ωB97M-V/SMD//B3LYP-D4 gives the second transition state in the aqueous cleavage of the Si-C bond of SiF3-CH3 (a cluster model of a low-k organosilicate) by OH⁻ (no further explicit waters, etchant at 1 mol/L, associative path; at this point: Si-C breaks and H transfer) a Si–C(leaving group) Wiberg bond index of 0.26, an IAO partial charge of the central Si of 2.01 e and an IAO charge on the leaving C of -0.94 e. ωB97M-V/C-PCM//B3LYP-D4 gives aqueous germanium–hydrogen bond oxidation in the GeH2(SiH3)–H cluster model of SiGe with HO2⁻ as the oxidizing agent (oxidation by a one-step mechanism, 1 mol dm⁻³ etchant, 3 explicit water molecules added) (remark: this method missed its lab check; probably too high, as this functional overestimates saddles with a long O-O bond) a ΔGTS vs. isolated reactants (Ge–O + H–O formation, Ge–H + O–O scission, T = 25 °C) of 145.7 kJ/mol. LDA gives the rock-salt phase of MgO ((111) film clamped to the lattice of NbN, space group R-3m, pseudocubic axes a ≤ b ≤ c, single domain at 0 K and fixed strain) (remark: not checked against measurements; r2SCAN+rVV10 misses the rise in permittivity seen in real (Be,Mg)O films) an out-of-plane dielectric constant between fields of ±1 MV/cm of 12.1, a field-induced polarization perpendicular to the film at 1 MV/cm of 0.98 μC cm⁻² and a stored energy density at an out-of-plane field of 1 MV/cm of 0.49 J/cm³. HSE06 on r2SCAN geometries gives an O atom (bonded to 3 In and 1 Ga; 2.88 Å from the defect) at an O vacancy holding one H (charge +1; as H on metal; the missing O was bonded to 2 In, 1 Ga and 1 Zn; nearest metals Zn at 1.9 Å, In at 2.2 Å, Ga at 2.4 Å, In at 2.6 Å and Zn at 3.1 Å) in amorphous In-Ga-Zn-O (In:Ga:Zn = 2:1:2) (remark: such values missed their lab check; a learned potential made the glass) an oxygen-17 quadrupolar coupling C_Q of -1.15 MHz. r2SCAN predicts that NiSc in Pm-3m (remark: not checked against measurements) has a fraction of the Fermi surface area on open sheets of 82 % and a relative Fermi surface area of closed electron-like pockets of 18 %. PBEsol gives 6-atom Ta cluster on a free-standing MoS2 monolayer with 1/16 of the top-layer S atoms removed (minimum-energy configuration found, non-reacted with the surface) (remark: the same calculation in r2SCAN+rVV10 missed its lab check; each separated part has a vacancy of its own; rests on an intact structure that is metastable against reacting with the surface) a per-atom dissociation energy of the supported cluster into isolated adatoms of 0.08 eV, an energy to remove one atom from the cluster as an isolated adatom of 1.25 eV, an E_4 + E_2 − EN (adsorbed clusters, N the total number of atoms) of 1.61 eV and an E_3 + E_3 − EN (adsorbed clusters, N the total number of atoms) of 2.29 eV. LAK + Boltzmann transport with a constant relaxation time gives Co2ScSi2 in I4/mmm (r2SCAN-relaxed structure) (remark: the same calculation in r2SCAN missed its lab check on Hall coefficients for a constant mean free path; a component's sign depends on the scattering that is assumed) a 295 K ordinary Hall coeff. (low field, B along a, − for electrons, + for holes) of 4.89 ×10⁻¹⁰ m³/C, an ordinary weak-field Hall coefficient at 295 K with the field along the c axis (negative for electron-like carriers) of 2.60 ×10⁻¹⁰ m³/C and an ordinary RH at 295 K (low-field limit, directional average, negative if electron-like) of 4.13 ×10⁻¹⁰ m³/C. HSE06 gives a Ru atom occupying an Al lattice site in Al3YN4 in Cm (ordered alloy, Wyckoff position 2a, coordinated by 4 N at an average distance of 1.95 Å) a maximum stable charge state, q_max of 3 e and a lower limit of the stable charge states of -2 e.